Relaxed structures from a DFT study of N on O's site near the interface of amorphous Al2O3 on amorphous In3GaZn2O8

They can include metastable forms and reference structures, such as a clean host or a free molecule. Learned potentials proposed many of the starting structures, and made any amorphous part.

A periodic cell (Al52Ga10In30NO157Zn20, charge +3), relaxed in r2SCAN:
270
Lattice="11 0 0 0 11 0 0 0 26.1985" pbc="T T T"
O 0.38 10.079 0.208
O 7.566 9.485 0.266
In 8.262 3.539 0.433
O 5.542 7.146 0.601
In 2.573 3.739 0.651
Zn 3.648 0.352 0.821
Zn 7.009 0.262 0.863
O 9.263 5.212 0.974
Ga 5.737 5.264 1.049
In 3.486 7.458 1.108
In 9.431 9.14 1.093
O 6.01 3.205 1.174
O 1.349 7.739 1.162
O 3.865 5.211 1.431
In 0.131 6.032 1.415
Zn 0.059 2.449 1.634
O 3.288 9.674 1.747
O 9.193 2.27 1.758
O 3.301 2.052 1.952
Zn 1.356 9.754 1.961
O 1.048 4.01 2.278
O 5.845 0.145 2.438
O 9.465 7.512 2.392
O 0.85 0.823 2.588
O 8.846 10.573 2.568
O 6.559 5.63 2.731
Zn 8.484 5.763 2.674
In 5.338 2.146 2.804
O 3.981 7.253 3.172
Zn 4.094 5.178 3.417
Ga 10.305 0.145 3.533
Ga 2.33 1.55 3.496
Zn 8.867 2.767 3.573
O 0.584 6.538 3.618
O 0.217 9.471 3.6
In 4.294 9.466 3.576
O 7.168 1.979 3.982
O 9.448 4.549 4.006
Ga 10.212 7.761 4.096
In 7.241 10.729 4.147
O 4.677 3.52 4.242
O 6.179 8.942 4.158
O 3.499 0.35 4.302
In 0.631 4.471 4.328
Zn 2.335 7.126 4.269
In 6.392 6.906 4.491
O 10.074 1.558 4.671
O 2.635 5.295 4.826
O 1.74 2.591 4.918
O 8.536 7.167 4.978
O 2.973 8.702 5.219
Zn 1.216 9.505 5.285
In 6.269 2.872 5.638
O 6.838 4.995 5.627
O 8.836 10.247 5.553
O 10.864 8.15 5.887
O 6.241 0.473 5.997
In 8.937 5.099 6.019
Zn 4.204 0.443 6.097
In 3.133 3.849 6.136
O 5.173 6.996 6.209
O 0.077 4.869 6.347
In 9.109 1.107 6.494
Zn 1.104 1.576 6.505
O 4.456 2.318 6.644
O 1.401 10.678 6.741
O 8.127 3.009 6.754
In 8.86 8.479 6.751
Zn 0.397 6.629 7.085
In 3.821 8.203 7.134
Zn 5.823 5.519 7.209
O 9.355 6.557 7.612
O 10.651 1.542 7.793
O 2.044 2.848 7.774
O 4.221 10.259 7.771
O 7.177 8.848 7.927
O 4.143 4.685 7.956
O 1.775 7.852 7.957
In 6.334 10.808 8.025
Ga 0.964 9.591 8.126
O 8.177 0.724 8.382
In 3.919 2.616 8.703
In 7.578 2.886 8.789
O 10.182 9.33 8.75
O 6.787 4.959 8.856
O 5.734 1.69 9.065
In 0.367 3.015 9.082
O 4.439 7.587 9.121
Zn 8.611 5.734 9.163
O 9.494 4.006 9.511
In 6.516 8.083 9.712
O 1.748 9.962 9.743
In 4.716 5.484 9.849
In 9.457 0.163 9.889
In 3.836 10.357 9.948
Zn 2.381 7.745 10.031
O 5.916 10.065 10.193
Ga 10.192 8.165 10.277
O 3.04 1.298 10.408
O 8.538 7.316 10.385
O 1.745 3.845 10.495
O 0.563 7.001 10.521
O 10.787 1.576 10.631
O 4.572 3.562 10.71
O 7.734 2.201 10.79
Zn 1.218 0.345 11.062
Zn 5.854 2.137 11.11
O 3.163 6.182 11.217
O 6.074 6.564 11.155
Ga 3.01 2.873 11.423
In 9.186 3.344 11.535
O 3.368 9.01 11.548
O 10.293 9.53 11.53
N 8.295 0.115 11.84
In 1.24 5.469 11.754
Zn 6.354 10.482 12.138
Zn 7.872 6.572 12.151
In 4.558 7.406 12.311
O 10.805 4.049 12.422
O 8.948 0.61 12.742
O 5.449 1.113 12.672
O 8.015 4.731 12.655
O 6.028 8.759 12.867
O 1.713 0.201 12.962
O 2.969 2.944 13.253
Ga 10.043 9.025 13.273
In 2.523 9.323 13.44
O 8.653 7.818 13.475
O 0.685 8.37 13.835
Ga 1.905 1.633 14.041
O 1.021 5.575 13.982
O 3.434 7.448 13.987
Al 10.917 4.212 14.142
O 5.809 3.655 14.183
Ga 6.131 1.751 14.255
Al 7.578 4.191 14.278
O 7.936 2.4 14.463
Zn 4.001 4.113 14.466
In 7.07 8.692 14.604
O 0.634 2.751 14.73
O 6.759 10.794 14.81
Al 0.805 7.013 14.944
O 9.729 10.042 14.865
O 9.478 4.526 15.085
In 9.106 0.99 15.401
O 7.281 5.635 15.39
O 3.028 9.359 15.532
O 1.945 0.988 15.837
O 4.086 5.658 15.84
O 10.248 7.219 15.842
Al 3.667 7.585 15.795
O 5.628 7.663 15.942
Al 8.96 5.978 15.997
O 5.366 1.574 16.069
O 1.97 6.824 16.209
O 3.026 3.393 16.285
Al 9.852 8.934 16.276
Al 5.785 5.832 16.403
Al 1.982 10.368 16.43
Al 6.301 0.122 16.486
Al 1.165 2.534 16.535
O 8.131 8.481 16.558
Al 2.419 5.123 16.654
O 10.387 1.986 16.816
O 7.975 0.325 17.045
O 0.679 4.277 17.003
O 0.388 9.698 16.984
Al 4.586 2.827 17.07
O 5.736 4.176 17.295
Al 9.802 3.583 17.4
O 5.554 9.811 17.36
Al 6.603 8.258 17.485
O 8.925 5.164 17.579
O 3.789 7.837 17.8
O 8.086 2.889 17.894
O 6.655 6.418 17.96
Al 7.286 4.462 18.149
O 2.768 10.524 18.057
O 2.572 5.297 18.405
Al 4.159 9.445 18.357
Al 7.968 1.265 18.519
O 1.477 2.367 18.483
O 4.187 2.018 18.579
Al 0.739 9.623 18.752
Al 2.706 6.978 18.908
Al 2.624 1.107 19.036
Al 1.108 4.402 19.035
O 6.465 0.618 19.196
O 10.355 3.501 19.172
O 1.355 8.06 19.171
O 6.839 8.56 19.244
O 10.125 9.13 19.34
O 0.072 5.801 19.429
O 9.389 0.908 19.498
Al 10.947 1.814 19.501
O 0.911 0.185 19.578
Al 7.226 6.829 19.712
O 7.539 4.757 19.888
Al 9.46 5.066 19.954
O 8.939 6.833 20.031
Al 10.657 7.458 19.951
Al 5.125 1.551 20.088
O 4.518 9.402 20.129
Al 6.378 9.984 20.342
Al 9.467 10.369 20.381
O 3.446 6.794 20.498
O 3.384 0.902 20.607
O 1.885 4.257 20.801
O 5.941 6.395 20.861
O 5.982 2.834 21.015
O 7.958 10.221 21.133
O 0.558 1.919 21.201
Al 6.158 4.645 21.346
Al 4.827 7.743 21.304
O 5.6 0.356 21.44
Al 0.987 0.217 21.605
O 9.856 4.657 21.623
Al 2.957 5.483 21.569
O 2.069 9.821 21.575
Al 3.814 10.412 21.619
O 0.126 7.465 21.652
O 10.43 10.447 21.816
O 6.154 8.789 21.944
Al 1.414 3.12 22.091
O 4.38 4.588 22.162
Al 6.547 1.664 22.387
Al 1.69 8.174 22.407
Al 0.106 5.776 22.541
O 3.643 8.325 22.571
O 8.209 2.287 22.719
O 1.901 6.301 22.727
Al 7.505 9.574 22.719
O 7.202 4.871 22.838
O 2.806 2.487 23.024
Al 8.836 4.109 22.985
O 0.644 4.066 23.314
O 3.994 10.934 23.375
O 1.087 0.52 23.453
Al 4.18 3.47 23.537
O 8.934 8.875 23.502
Al 10.384 9.955 23.494
O 7.004 0.084 23.602
O 5.608 2.43 23.715
O 9.814 5.881 23.783
Al 2.713 0.96 23.945
O 0.741 8.834 23.873
O 4.992 6.425 24.013
Al 6.539 5.76 24.247
Al 4.145 7.9 24.215
Al 8.62 1.569 24.315
Al 5.42 10.798 24.429
Al 9.221 7.354 24.466
O 9.864 0.326 24.585
O 9.364 3.368 24.612
O 5.396 9.078 24.821
O 7.531 7.098 24.884
Al 0.09 3.867 24.968
O 4.015 3.405 25.317
O 2.807 8.032 25.332
Al 0.569 0.623 25.375
O 2.377 0.668 25.608
Al 5.703 2.605 25.613
O 6.571 4.59 25.573
Al 1.021 8.417 25.64
O 7.492 1.796 25.68
O 10.261 7.791 25.806
O 5.206 0.787 25.877
O 0.461 2.349 25.873
Al 6.546 8.213 25.869
O 1.043 4.972 25.955

A periodic cell (Al52Ga10In30NO157Zn20, charge +3, net moment 2 μB), relaxed in r2SCAN:
270
Lattice="11 0 0 0 11 0 0 0 26.1985" pbc="T T T"
O 0.384 10.093 0.208
O 7.571 9.498 0.256
In 8.261 3.557 0.423
In 2.57 3.741 0.64
O 5.538 7.151 0.583
Zn 3.655 0.355 0.818
Zn 7.026 0.276 0.867
O 9.262 5.228 0.961
Ga 5.73 5.269 1.042
In 3.488 7.461 1.109
In 9.44 9.161 1.073
O 6.01 3.218 1.166
O 1.356 7.754 1.164
O 3.858 5.217 1.425
In 0.127 6.052 1.403
Zn 0.053 2.462 1.625
O 9.189 2.275 1.737
O 3.288 9.676 1.737
O 3.293 2.059 1.94
Zn 1.358 9.765 1.966
O 1.051 4.011 2.273
O 5.834 0.146 2.425
O 9.46 7.532 2.368
O 8.833 10.587 2.546
O 0.845 0.838 2.573
O 6.555 5.64 2.715
Zn 8.477 5.783 2.661
In 5.328 2.152 2.785
O 3.979 7.25 3.178
Zn 4.06 5.166 3.415
Ga 10.297 0.16 3.506
Ga 2.317 1.573 3.489
Zn 8.847 2.769 3.551
O 0.566 6.543 3.602
O 0.211 9.491 3.596
In 4.277 9.477 3.57
O 7.151 1.985 3.961
O 9.426 4.551 3.976
Ga 10.194 7.773 4.072
In 7.225 10.737 4.129
O 4.652 3.512 4.225
O 6.15 8.953 4.186
O 3.478 0.36 4.284
In 0.609 4.468 4.308
Zn 2.315 7.129 4.255
In 6.354 6.902 4.469
O 10.054 1.562 4.648
O 2.61 5.298 4.83
O 1.722 2.589 4.928
O 8.504 7.159 4.935
O 2.926 8.724 5.189
Zn 1.171 9.531 5.312
O 8.808 10.249 5.535
In 6.241 2.872 5.62
O 6.808 4.99 5.612
O 10.815 8.162 5.859
O 6.226 0.497 5.974
In 8.902 5.086 5.99
Zn 4.189 0.469 6.064
In 3.089 3.862 6.162
O 5.125 6.96 6.183
O 0.036 4.859 6.306
In 9.102 1.103 6.474
Zn 1.086 1.597 6.532
O 4.429 2.334 6.636
O 8.106 2.998 6.722
In 8.814 8.47 6.707
O 1.332 10.676 6.808
Zn 0.334 6.609 7.025
In 3.806 8.218 7.075
Zn 5.814 5.515 7.209
O 9.309 6.556 7.576
O 4.189 10.273 7.702
O 10.603 1.649 7.758
O 2.032 2.852 7.809
O 1.718 7.803 7.847
O 7.11 8.811 7.851
O 4.132 4.676 7.971
In 6.315 10.796 7.984
Ga 0.923 9.539 8.158
O 8.171 0.681 8.359
In 3.917 2.575 8.705
In 7.616 2.901 8.758
O 6.804 4.958 8.836
O 10.155 9.335 8.784
O 5.771 1.695 9.023
O 4.333 7.623 9.089
In 0.37 2.947 9.177
Zn 8.619 5.775 9.169
O 9.512 4.047 9.53
In 6.481 8.052 9.646
Zn 2.28 7.529 9.785
O 1.809 9.673 9.805
In 9.342 0.192 9.948
In 4.673 5.432 9.854
In 3.805 10.286 9.878
O 5.874 10.027 10.097
O 3.02 1.227 10.343
Ga 10.178 8.178 10.311
O 0.462 6.888 10.431
O 8.499 7.364 10.407
O 10.834 1.412 10.61
O 1.762 3.794 10.561
O 7.831 2.172 10.744
O 4.584 3.494 10.717
Zn 5.926 2.009 11.035
Zn 1.116 0.064 11.117
O 5.991 6.538 11.062
O 3.081 6.269 11.17
Ga 3.032 2.756 11.429
O 10.505 9.562 11.514
In 9.015 3.562 11.55
In 1.183 5.437 11.742
N 8.032 10.652 11.722
O 3.817 9.4 11.854
Zn 5.855 10.25 12.143
Zn 7.763 6.804 12.23
In 4.529 7.409 12.284
O 10.748 3.984 12.425
O 5.48 1.07 12.631
O 7.948 4.905 12.723
O 6.275 8.465 12.804
O 8.625 10.877 12.788
O 1.644 0.197 13.007
O 2.997 2.897 13.263
Ga 10.072 9.21 13.291
In 2.564 9.378 13.516
O 8.799 7.888 13.55
O 0.949 5.613 13.932
O 0.708 8.46 13.882
O 3.449 7.468 13.982
Ga 1.888 1.636 14.057
Al 10.896 4.211 14.137
Ga 6.179 1.685 14.221
O 5.851 3.597 14.197
Al 7.584 4.193 14.308
O 8.004 2.357 14.358
Zn 4.044 4.056 14.487
In 7.154 8.713 14.629
O 0.648 2.779 14.761
O 6.602 10.736 14.806
Al 0.8 7.047 14.922
O 9.802 10.131 14.967
O 9.474 4.504 15.12
O 7.298 5.63 15.431
In 9.192 1.07 15.46
O 3.082 9.373 15.583
O 4.116 5.66 15.836
Al 3.694 7.587 15.797
O 1.957 0.997 15.859
O 10.275 7.225 15.879
Al 8.982 5.99 16.017
O 5.659 7.679 15.958
O 5.379 1.598 16.069
O 1.991 6.822 16.168
O 3.046 3.406 16.299
Al 9.898 8.948 16.31
Al 5.802 5.853 16.428
Al 6.27 0.128 16.49
Al 2.01 10.378 16.461
Al 1.211 2.56 16.563
O 8.166 8.512 16.59
Al 2.442 5.144 16.661
O 10.439 2.012 16.877
O 7.952 0.378 17.003
O 0.704 4.3 17.019
O 0.438 9.689 17.023
Al 4.613 2.839 17.086
O 5.752 4.193 17.321
Al 9.842 3.624 17.419
O 5.571 9.819 17.399
Al 6.628 8.277 17.502
O 8.956 5.195 17.607
O 3.802 7.834 17.813
O 8.119 2.913 17.879
O 6.679 6.434 17.98
O 2.791 10.535 18.087
Al 7.312 4.482 18.158
O 2.596 5.313 18.413
Al 4.172 9.441 18.376
Al 7.974 1.285 18.503
O 1.51 2.395 18.505
O 4.207 2.027 18.591
Al 0.777 9.63 18.785
Al 2.734 6.984 18.938
Al 2.645 1.122 19.055
Al 1.135 4.417 19.053
O 6.487 0.634 19.202
O 10.377 3.521 19.188
O 1.387 8.067 19.209
O 6.868 8.573 19.262
O 0.097 5.815 19.447
O 10.153 9.14 19.354
O 9.4 0.915 19.477
Al 10.959 1.829 19.495
O 0.927 0.208 19.585
Al 7.25 6.845 19.728
O 7.563 4.762 19.898
Al 9.482 5.08 19.965
O 8.961 6.845 20.05
Al 10.677 7.47 19.968
Al 5.143 1.556 20.097
O 4.537 9.402 20.144
Al 6.394 9.994 20.352
Al 9.479 10.385 20.378
O 3.478 6.796 20.522
O 3.404 0.907 20.622
O 1.907 4.272 20.814
O 5.967 6.402 20.873
O 5.999 2.842 21.019
O 7.975 10.237 21.14
O 0.562 1.937 21.203
Al 6.179 4.65 21.348
Al 4.855 7.746 21.331
O 5.62 0.361 21.447
Al 0.995 0.237 21.606
O 9.875 4.668 21.634
Al 2.978 5.492 21.591
O 2.069 9.835 21.572
Al 3.821 10.405 21.63
O 0.136 7.477 21.671
O 10.438 10.468 21.816
O 6.179 8.796 21.959
Al 1.423 3.132 22.095
O 4.399 4.59 22.171
Al 6.564 1.672 22.387
Al 1.7 8.191 22.414
Al 0.123 5.789 22.554
O 3.656 8.365 22.572
O 8.225 2.296 22.719
O 1.921 6.321 22.738
Al 7.527 9.588 22.726
O 7.219 4.878 22.841
O 2.813 2.49 23.021
Al 8.849 4.114 22.987
O 0.665 4.083 23.321
O 4.005 10.947 23.378
O 1.092 0.533 23.454
Al 4.191 3.464 23.532
O 8.956 8.888 23.507
Al 10.402 9.974 23.495
O 7.026 0.097 23.611
O 5.619 2.428 23.715
O 9.831 5.887 23.795
Al 2.72 0.965 23.945
O 0.759 8.855 23.877
O 5.014 6.465 23.969
Al 6.547 5.777 24.238
Al 4.155 7.927 24.215
Al 8.623 1.572 24.316
Al 5.434 10.817 24.431
Al 9.233 7.364 24.467
O 9.874 0.339 24.592
O 9.374 3.376 24.612
O 5.403 9.098 24.826
O 7.542 7.112 24.882
Al 0.094 3.887 24.968
O 4.02 3.412 25.31
O 2.816 8.038 25.331
Al 0.578 0.638 25.378
O 2.384 0.671 25.607
Al 5.707 2.613 25.61
O 6.565 4.605 25.564
Al 1.034 8.431 25.64
O 7.495 1.809 25.678
O 10.277 7.799 25.804
O 5.212 0.8 25.879
O 0.482 2.369 25.869
Al 6.551 8.224 25.866
O 1.047 4.992 25.956

A periodic cell (Al52Ga10In30NO157Zn20, charge +5), relaxed in r2SCAN:
270
Lattice="11 0 0 0 11 0 0 0 26.1985" pbc="T T T"
O 0.38 10.067 0.223
O 7.575 9.46 0.28
In 8.289 3.499 0.426
In 2.586 3.742 0.629
O 5.572 7.134 0.629
Zn 6.971 0.23 0.808
Zn 3.628 0.336 0.788
Ga 5.758 5.246 1.045
O 9.275 5.175 0.991
In 3.517 7.445 1.112
In 9.447 9.133 1.082
O 6.025 3.192 1.181
O 1.378 7.728 1.182
O 3.88 5.206 1.435
In 0.134 6.034 1.394
Zn 0.103 2.447 1.612
O 9.241 2.229 1.753
O 3.308 9.668 1.752
O 3.324 2.041 1.931
Zn 1.373 9.721 1.953
O 1.083 3.998 2.289
O 5.882 0.091 2.446
O 9.485 7.497 2.395
O 0.902 0.815 2.592
O 8.89 10.536 2.604
Zn 8.485 5.756 2.659
In 5.349 2.096 2.775
O 6.564 5.607 2.755
O 4.061 7.245 3.201
Zn 4.112 5.141 3.4
Ga 10.364 0.15 3.502
Ga 2.379 1.554 3.484
Zn 8.914 2.746 3.549
In 4.341 9.501 3.549
O 0.613 6.533 3.646
O 0.247 9.46 3.612
O 7.2 1.958 3.947
O 9.467 4.534 3.998
Ga 10.232 7.759 4.088
In 7.303 10.718 4.12
O 4.671 3.47 4.233
Zn 2.382 7.124 4.247
O 3.621 0.415 4.303
In 0.653 4.462 4.317
O 6.171 8.99 4.303
In 6.364 6.922 4.463
O 10.107 1.519 4.694
O 2.671 5.293 4.844
O 1.763 2.561 4.925
O 8.532 7.152 4.974
O 3.006 8.722 5.196
Zn 1.229 9.48 5.281
In 6.312 2.912 5.567
O 6.812 5.003 5.639
O 8.825 10.203 5.616
O 10.86 8.131 5.9
In 8.937 5.105 5.973
Zn 4.357 0.524 6.067
O 6.426 0.599 6.101
In 3.153 3.808 6.105
O 5.301 7.075 6.298
In 9.037 1.093 6.449
O 0.086 4.788 6.367
Zn 1.115 1.505 6.467
O 4.55 2.387 6.708
O 8.203 3.04 6.681
In 8.826 8.42 6.752
O 1.44 10.624 6.771
Zn 0.4 6.571 6.996
In 3.914 8.302 7.079
Zn 5.797 5.509 7.215
O 9.348 6.497 7.611
O 2.06 2.798 7.745
O 4.306 10.364 7.71
O 10.652 1.453 7.801
O 1.835 7.751 7.853
O 4.117 4.75 8.032
O 7.278 8.91 8.096
Ga 1.05 9.455 8.088
In 6.408 10.845 8.103
O 8.22 0.842 8.522
In 3.932 2.644 8.725
In 7.591 2.953 8.661
O 10.258 9.233 8.685
O 6.793 4.935 8.863
In 0.4 3.05 9.021
O 5.865 1.83 9.125
Zn 8.578 5.744 9.174
O 4.34 7.934 9.216
In 9.883 0.167 9.482
O 9.374 3.866 9.538
Zn 2.36 7.481 9.768
O 1.754 9.851 9.777
In 4.786 5.439 9.903
In 6.573 8.237 9.915
In 3.84 10.162 9.855
Ga 10.165 8.18 10.307
O 5.928 10.233 10.259
O 3.126 1.282 10.38
O 1.765 3.889 10.444
O 8.546 7.274 10.419
O 0.547 7.014 10.503
O 10.879 1.579 10.583
O 4.584 3.533 10.754
Zn 5.709 1.883 11.048
Zn 1.366 0.374 11.05
O 6.043 6.565 11.122
O 3.164 6.261 11.161
O 7.874 1.579 11.334
Ga 2.987 2.876 11.417
O 10.067 9.655 11.436
In 9.24 3.273 11.559
In 1.259 5.507 11.764
O 3.746 9.418 11.869
N 8.303 0.726 12.234
Zn 7.883 6.518 12.184
In 4.537 7.435 12.329
O 10.844 4.076 12.373
Zn 5.599 10.341 12.408
O 7.916 4.598 12.519
O 5.343 1.169 12.733
O 6.239 8.601 12.725
O 9.293 1.137 12.81
O 1.614 0.24 12.966
O 2.888 2.986 13.238
Ga 9.97 9.098 13.214
O 8.706 7.76 13.47
In 2.462 9.385 13.498
O 0.625 8.403 13.74
O 1.019 5.612 13.947
Ga 1.837 1.67 14.044
O 3.384 7.478 13.969
Al 10.912 4.249 14.103
O 5.76 3.686 14.158
Al 7.549 4.192 14.236
Ga 6.052 1.802 14.312
O 7.855 2.395 14.538
Zn 3.953 4.135 14.478
In 7.092 8.656 14.591
O 0.553 2.769 14.732
O 9.634 10.07 14.829
O 6.545 10.705 14.751
O 9.402 4.61 14.875
Al 0.767 7.059 14.898
O 7.231 5.676 15.301
In 9.145 1.055 15.452
O 2.982 9.376 15.545
O 1.901 1.012 15.825
O 4.046 5.678 15.833
O 10.221 7.244 15.804
Al 3.632 7.595 15.802
Al 8.928 5.991 15.908
O 5.595 7.678 15.913
O 5.297 1.573 16.072
O 1.925 6.849 16.171
O 2.983 3.414 16.278
Al 9.815 8.95 16.252
Al 6.226 0.094 16.445
Al 5.761 5.843 16.371
Al 1.954 10.401 16.449
Al 1.148 2.566 16.55
O 8.101 8.491 16.541
Al 2.361 5.153 16.651
O 10.38 2.003 16.856
O 7.904 0.346 16.981
O 0.629 4.295 16.984
O 0.344 9.727 16.965
Al 4.548 2.848 17.08
O 5.727 4.178 17.248
O 5.52 9.803 17.369
Al 9.784 3.584 17.473
O 8.884 5.138 17.461
Al 6.573 8.261 17.48
O 3.752 7.841 17.79
O 8.072 2.88 17.916
O 6.638 6.419 17.929
Al 7.271 4.463 18.121
O 2.756 10.546 18.052
O 2.531 5.312 18.398
Al 4.129 9.446 18.367
Al 7.927 1.243 18.5
O 1.456 2.386 18.487
O 4.165 2.042 18.588
Al 0.694 9.621 18.743
Al 2.683 6.985 18.918
Al 2.604 1.12 19.044
Al 1.093 4.407 19.071
O 6.437 0.6 19.193
O 10.335 3.504 19.208
O 1.327 8.065 19.16
O 6.822 8.552 19.237
O 10.092 9.122 19.334
O 0.037 5.796 19.438
O 9.364 0.888 19.466
Al 10.921 1.804 19.509
O 0.892 0.183 19.567
Al 7.21 6.822 19.701
O 7.536 4.767 19.86
Al 9.438 5.072 20.01
Al 10.636 7.458 19.96
Al 5.11 1.548 20.089
O 8.918 6.834 20.05
O 4.501 9.391 20.133
Al 6.363 9.975 20.344
Al 9.445 10.364 20.378
O 3.427 6.791 20.5
O 3.373 0.896 20.605
O 1.878 4.255 20.807
O 5.924 6.384 20.85
O 5.977 2.831 21.009
O 7.942 10.216 21.137
O 0.549 1.909 21.2
Al 6.142 4.641 21.347
Al 4.816 7.738 21.298
O 5.588 0.351 21.444
Al 0.974 0.205 21.602
Al 2.951 5.481 21.58
O 2.061 9.813 21.576
Al 3.803 10.406 21.617
O 9.845 4.647 21.657
O 0.123 7.452 21.658
O 10.417 10.435 21.809
O 6.145 8.779 21.944
Al 1.414 3.104 22.092
O 4.375 4.585 22.169
Al 6.539 1.658 22.375
Al 1.688 8.163 22.41
Al 0.111 5.764 22.564
O 3.638 8.309 22.576
O 8.204 2.264 22.714
O 1.9 6.296 22.742
Al 7.504 9.552 22.719
O 7.198 4.855 22.836
O 2.809 2.469 23.019
Al 8.819 4.065 22.992
O 0.657 4.053 23.317
O 1.073 0.512 23.447
O 3.987 10.916 23.375
Al 4.179 3.455 23.533
O 8.934 8.853 23.508
Al 10.382 9.935 23.487
O 7.016 0.07 23.611
O 5.61 2.415 23.715
O 9.846 5.859 23.827
Al 2.702 0.941 23.933
O 0.743 8.824 23.881
O 4.998 6.412 24.047
Al 6.547 5.742 24.25
Al 4.149 7.889 24.214
Al 8.596 1.516 24.303
Al 5.418 10.785 24.418
Al 9.236 7.336 24.477
O 9.858 0.296 24.592
O 9.358 3.338 24.613
O 5.405 9.066 24.826
O 7.545 7.074 24.893
Al 0.081 3.866 24.959
O 4.026 3.397 25.317
O 2.821 8.027 25.347
Al 0.557 0.612 25.363
O 2.365 0.647 25.596
Al 5.712 2.602 25.606
O 6.585 4.566 25.577
Al 1.037 8.405 25.641
O 7.49 1.772 25.685
O 10.282 7.763 25.827
O 5.208 0.77 25.878
O 0.469 2.344 25.862
Al 6.556 8.192 25.863
O 1.044 4.96 25.96
